cubic quadruple perovskite Mn₇SrO₁₂; PBEsol (remark: doubtful: two programs disagree under PBEsol); spin polarization near EF 8.09 %
lead titanium hafnium oxide PbTi₂HfO₆ (No. 225), at 8 GPa; optB86b-vdW; spin polarization near EF 34.77 %
cerium ruthenium arsenide CeRu₂As₂ (No. 139), biaxial ε∥ = -1%, (001) plane; PBEsol; spin polarization near EF 39.60 %; largest atomic spin magnetic moment 0.297 μB; strain energy 3.234 meV per atom; avg. in-plane stress (+ = tension) -2.800 GPa
Hf2FeAl (P4/mmm), spins parallel; PBEsol; spin polarization near EF 33.85 %; largest atomic spin magnetic moment 1.156 μB
iron indium nitride Fe₇InN₂ (No. 123); PBEsol; spin polarization near EF -44.93 %; largest atomic spin magnetic moment 2.814 μB
Eu4Sb2O (I4/mmm), +1.6% biaxial strain in the (001) plane; PBEsol; spin polarization near EF 98.40 %; largest atomic spin magnetic moment 6.638 μB; strain energy 4.445 meV per atom; avg. in-plane stress (+ = tension) 1.780 GPa
lanthanum copper nitride La₂CuN₃ (No. 71), biaxial ε∥ = -1.2%, (100) plane; PBEsol (remark: doubtful); spin polarization near EF -20.27 %
barium strontium iron oxide BaSrFe₂O₆ (No. 123), under +6.75% shear between [001] and [100]; PBEsol (remark: doubtful); spin polarization near EF -26.33 %
La2CrCo3P4 (P-4m2); optB88-vdW; spin polarization near EF 15.32 %; largest atomic spin magnetic moment 2.458 μB
Mn-Co compound MnCo₇ (No. 225), biaxial ε∥ = +1%, (110) plane; PBEsol (remark: doubtful); spin polarization near EF -32.38 %; avg. in-plane stress (+ = tension) 3.614 GPa
Mn-Pd-Ni compound MnPdNi₄ (No. 216), parallel spins; PBEsol (remark: doubtful); spin polarization near EF -28.14 %
Co-Ni-Pd compound CoNiPd₂ (No. 187); PBEsol; spin polarization near EF -77.50 %; GH 77.13 GPa; Young's modulus (Voigt–Reuss–Hill average) 206.3 GPa; C11 324.4 GPa; C12 160.8 GPa; C13 143.8 GPa
NbCoNiAl (P-43m); LDA; spin polarization near EF -16.44 %; largest atomic spin magnetic moment 1.026 μB
DyInCu3Au (R3m); r2SCAN; spin polarization near EF -86.31 %; largest atomic spin magnetic moment 4.751 μB
cesium manganese fluoride CsMnF₆ (No. 166); r2SCAN; spin polarization near EF 100 %; largest atomic spin magnetic moment 2.073 μB
V2Sn3S6Se4 (P3m1), +3% uniaxial strain along [11-20], other dimensions held; rev-vdW-DF2; spin polarization near EF 69.04 %; largest atomic spin magnetic moment 1.249 μB; strain energy 5.884 meV per atom; tension-positive uniaxial stress 2.775 GPa
Lu2IrCo (P4/mmm), on the lattice of Sc2IrCo; PBEsol (remark: doubtful); spin polarization near EF 20.48 %; largest atomic spin magnetic moment 0.329 μB
aluminum copper indium oxide Al₂CuInO₅ (No. 156), fixed Sc₂CuInO₅ cell; TASK (remark: doubtful); spin polarization near EF -56.25 %
SnCrSrPbO₆ (No. 216); SCAN; spin polarization near EF 100 %; largest atomic spin magnetic moment 2.032 μB
V₃NbSe₆Te₂ (No. 156), fixed NbZr₃Se₆Te₂ cell; r2SCAN+D3(BJ); spin polarization near EF 33.21 %; largest atomic spin magnetic moment 1.545 μB
Ni-Cu compound NiCu (No. 5); WC (remark: doubtful); spin polarization near EF -33.63 %
Fe-Rh-Pt-Ni compound Fe₂Rh₃Pt₂Ni (No. 25), fixed Fe₂Co₃Pt₂Ni cell; PBEsol; spin polarization near EF 15.87 %; largest atomic spin magnetic moment 2.033 μB
nickel fluoride NiF₃ (No. 221); SOGGA (remark: doubtful); spin polarization near EF -69.29 %; largest atomic spin magnetic moment 0.405 μB
Fe-Co-Ga compound FeCo₂Ga₃ (No. 123), (001) plane strained biaxially by +3%, remaining dimensions unchanged; r2SCAN; spin polarization near EF -29.94 %; largest atomic spin magnetic moment 2.188 μB
cesium iridium fluoride Cs₂IrF₆ (No. 225), (111) plane strained biaxially by +3%, remaining dimensions unchanged; r2SCAN; spin polarization near EF -100 %; largest atomic spin magnetic moment 0.721 μB; strain energy 2.457 meV per atom; avg. in-plane stress (+ = tension) 1.022 GPa
Y-Co-Zn compound Y₃CoZn₂ (No. 123); PBEsol; spin polarization near EF -11.31 %; largest atomic spin magnetic moment 0.732 μB; magnetocrystalline anisotropy energy (MAE, easy axis positive) 0.006 meV per atom; magnetocrystalline anisotropy constant K (K > 0 for an easy axis) 0.049 MJ/m³; orbital part of the moment on the most strongly magnetic element 0.054 μB
AgMnSe2 (R3m); PBEsol (remark: doubtful); spin polarization near EF 21.71 %
Pt4NiCd (P4/mmm); LDA (remark: doubtful); spin polarization near EF -14.64 %
Ti-Ir-Co-Cu compound TiIrCoCu (No. 216); WC (remark: doubtful); spin polarization near EF -37.09 %
Ru-Fe-Ga compound Ru₄FeGa₅ (No. 123); r2SCAN (remark: doubtful); spin polarization near EF -21.88 %
Nb-Mo-Ni compound Nb₂MoNi (No. 225), fixed Nb₂MoRu cell; HSE06; spin polarization near EF 3.76 %; largest atomic spin magnetic moment 1.160 μB
Nb-Mn-In compound NbMnIn (No. 194); rMGGAC (remark: doubtful); spin polarization near EF 6.47 %